Simulation summary

cubic Al₃Sc (scandium trialuminide) in Pm3̄m, No. 221, P trapped at a vacancy of Sc / DFT-r2SCAN (remark: not checked against measurements) / base-10 logarithm of the number of vacancies per host atom needed to bind half of the phosphorus atoms at 100 °C: -18.9 / base-10 logarithm of the number of vacancies per host atom needed to bind half of the phosphorus atoms at 400 °C: -10.8 / base-10 logarithm of the number of vacancies per host atom needed to bind half of the phosphorus atoms at 800 °C: -7.0
cubic NiAl (nickel monoaluminide) in Pm3̄m, No. 221, P trapped at a vacancy of Ni / DFT-r2SCAN (remark: not checked against measurements) / base-10 logarithm of the number of vacancies per host atom needed to bind half of the phosphorus atoms at 100 °C: -42.4 / base-10 logarithm of the number of vacancies per host atom needed to bind half of the phosphorus atoms at 400 °C: -23.3 / base-10 logarithm of the number of vacancies per host atom needed to bind half of the phosphorus atoms at 800 °C: -14.5